Calculated properties

| Crystal | Symmetry | System | Functional | Remark | Result |
|---|---|---|---|---|---|
| SiOₓ (amorphous, x = 1.75, cell formula Si40O70) | - | one N2 molecule, most favorable site in one cell, center to nearest glass atom 3.05 Å before insertion, shortest contact after insertion 3.08 Å for N–O | PBE0-D3(BJ) on r2SCAN+rVV10 geometries | not checked against measurements; the glass is a bond-switching model | solution energy (relative to the free gas, negative if bound) -0.25 eV |
| HfN (hafnium(III) nitride) | No. 225 | Bi_N | r2SCAN | not checked against measurements | heat of solution of bismuth (references: bulk Bi, N2) 12.46 eV |